Calculated properties

According to DFT-LDA, the (100) surface of SrAg4 (space group I4/mmm) (4.3 Å film) (remark: doubtful) has a vacuum work function of 4.24 eV. According to RS-DDH, fergusonite LuNbO<sub>4</sub> has a calculated max. energy gap near E<sub>F</sub> of 5.592 eV and a calculated E<sub>LUMO</sub> − E<sub>HOMO</sub> of 5.592 eV.